At the r2SCAN+U and HSE06 level, Co4Nb2O9 (P-3c1) shows a high-frequency dielectric constant of 4.83, an ionic dielectric constant of 13.3, a refractive index n of 2.20, a Δn of 0.089, a normal-incidence reflectance below the band gap of 0.140 and an electronic polarizability volume of 21.9 Å³ per formula unit.

At the r2SCAN meta-GGA level, La2SnO5 (Pnma) shows a phonon contribution to the Helmholtz free energy (T = 50 K) of 54 meV per atom, a phonon contribution to the Helmholtz free energy (T = 100 K) of 52 meV per atom, a phonon contribution to the Helmholtz free energy (T = 200 K) of 39 meV per atom, a phonon contribution to the Helmholtz free energy (T = 298 K) of 19 meV per atom, a phonon contribution to the Helmholtz free energy (T = 600 K) of -84 meV per atom and a phonon contribution to the Helmholtz free energy (T = 1000 K) of -276 meV per atom.

According to r2SCAN meta-GGA, rosiaite (PbSb2O6) (at 600 K) has a κL along a in a single 100 nm grain of 3.3 W/m·K, a lattice thermal conductivity κL of an individual 100 nm crystallite along the b axis of 3.3 W/m·K and a c-axis lattice thermal conductivity of a single 100 nm grain of 1.2 W/m·K.

According to r2SCAN meta-GGA, SrGd2O4 (Fd-3m) (at 600 K) has a cubic anharmonic force as a percentage of the harmonic force at classical thermal displacements of 23, a 100 × τ_4ph⁻¹/τ_total⁻¹ for heat-carrying modes of 7 and a percentage of lattice thermal conductivity from wave-like tunnelling of 8.